First-principles data

Crystal & System & Theory & Remark & Shortest bond length W-W [Å] & Longest bond length W-W [Å] & Bond length W-Cl (to the adsorbate) [Å] \\
\hline
bare W(110) & surface W atom (bonded to 10 W, and to Cl of the adsorbate; level with the adsorbate-free surface's top heavy atom; one of 3 alike) beside the adsorbed product of the step AlCl3 → AlCl2* + Cl*, coverage 0.88 per nm² & r²SCAN+rVV10 & the product may have lower forms & 2.68 & 3.20 & 2.57 \\